Within HSE06 with spin-orbit coupling, MgZn3Po4 (P-43m) is found to have a computed band-gap energy of 0.00 eV. BeGa2GeAs4 (I-42m) was studied in evGW0, where its computed band-gap energy equals 1.64 eV. Within HSE06 hybrid DFT, Cs8Hf2Zr2Ti11GeO35Te (P1) is found to have a computed band-gap energy of 3.84 eV. Zn16ReP7N24 (P1) was studied in r2SCANh, where its computed band-gap energy equals 1.68 eV. NaY3Sc4Si3Te (P4/nmm) was studied in r2SCAN meta-GGA, where its computed band-gap energy equals 0.00 eV. Re6C3N (P-6m2) was studied in r2SCAN meta-GGA, where its computed band-gap energy equals 0.00 eV. Ta7S (P4/nmm) was studied in r2SCAN+D4, where its computed band-gap energy equals 0.00 eV. SrCu2O2 (I41/amd) was studied in HSE06 hybrid DFT, where its computed band-gap energy equals 3.12 eV. Experiment gives it a band gap of 3.2 eV (p-type). Mo3Ge2N2 (Pbcm) was studied in r2SCAN meta-GGA, where its computed band-gap energy equals 0.00 eV. Within r2SCAN meta-GGA, W4Mo4Re3Si22 (Cm) is found to have a computed band-gap energy of 0.00 eV. Ca2HfTiO6 (Pc) was studied in r2SCAN meta-GGA, where its computed band-gap energy equals 3.22 eV. Within r2SCAN meta-GGA, La12Nb4O27Se (P1) is found to have a computed band-gap energy of 2.81 eV. Co2Ni (P-3m1) was studied in r2SCAN meta-GGA, where its computed band-gap energy equals 0.00 eV. Within r2SCANh, Li2BaGe2N4 (P4/m) is found to have a computed band-gap energy of 2.28 eV. Within r2SCANh, Cu3Pd12SnS7 (R3m) is found to have a computed band-gap energy of 0.00 eV. Ca2YbCd2As2Se2 (R-3m) was studied in HSE06 hybrid DFT, where its computed band-gap energy equals 1.71 eV.